Calculated properties

We ran DFT-PBEsol on Ba7Bi3N2 (barium bismuth nitride) (space group I4/mmm) and found that its mean density of states in a window of roughly ±0.4 eV centred on EF is 0.599 states/eV per atom. We ran DFT (r2SCAN) on intermetallic Au2SnBi (space group Amm2) (remark: doubtful) and found that its mean density of states in a window of roughly ±0.4 eV centred on EF is 0.388 states/eV per atom. We ran DFT (r2SCAN) on intermetallic Sr6LiMgIn4 (space group C2/m) and found that its mean density of states in a window of roughly ±0.4 eV centred on EF is 0.669 states/eV per atom. We ran MS2 on intermetallic Fe2Mo (space group P63/mmc) and found that its mean density of states in a window of roughly ±0.4 eV centred on EF is 1.006 states/eV per atom, its spin polarization near the Fermi level is -0.24 % and its maximum local spin moment is 1.472 Bohr magnetons. We ran DFT (r2SCAN) on LaMn2Si2N (space group Cmmm) and found that its mean density of states in a window of roughly ±0.4 eV centred on EF is 0.453 states/eV per atom and its maximum local spin moment is 2.664 Bohr magnetons. When intermetallic Rh5CoAl6 (space group Cmmm) is calculated with WC, the mean density of states in a window of roughly ±0.4 eV centred on EF is 0.355 states/eV per atom. When ZrPtGe (zirconium platinum germanide) (space group Pnma) is calculated with DFT-PBEsol, the mean density of states in a window of roughly ±0.4 eV centred on EF is 0.288 states/eV per atom. We ran DFT (r2SCAN) on intermetallic Rh4AuMg3 (space group Cmmm) and found that its mean density of states in a window of roughly ±0.4 eV centred on EF is 0.826 states/eV per atom and its energy difference ΔE with respect to the P4/mmm ordered configuration is 0.324 meV per atom. When intermetallic W7Co6 (space group R-3m) (-1.2% biaxial strain in the (10-10) plane) is calculated with DFT (r2SCAN), the mean density of states in a window of roughly ±0.4 eV centred on EF is 0.792 states/eV per atom, the strain energy Es is 5.259 meV per atom and the direction-averaged in-plane stress σip (positive for tension) is -6.269 GPa. We ran DFT (r2SCAN) on As3Fr8Pd4Sb (space group Imm2) and found that its mean density of states in a window of roughly ±0.4 eV centred on EF is 0.567 states/eV per atom. When Au8Ga4LiMgZn2 (space group I4/mmm) is calculated with DFT (LDA), the mean density of states in a window of roughly ±0.4 eV centred on EF is 0.274 states/eV per atom. We ran AM05 on intermetallic Au3Ni4 (space group C2/m) (spins ferromagnetic) and found that its mean density of states in a window of roughly ±0.4 eV centred on EF is 1.516 states/eV per atom, its spin polarization near the Fermi level is -47.09 % and its maximum local spin moment is 0.474 Bohr magnetons.